Nb<sub>2</sub>Mo<sub>3</sub>Si<sub>10</sub> (Fmmm), (010) surface plane, 8.0-Å-thick slab by HSE06 (remark: doubtful: it includes the strain energy of another functional's geometry) → surface energy per unit area 2.28 J m⁻²